HSE06 predicts that Li4CuAg3S4 (#121) (remark: doubtful: it includes the strain energy of another functional's geometry) has a mixing energy relative to LiCuS and LiAgS in the P42/mmc structure of 4.076 meV atom⁻¹.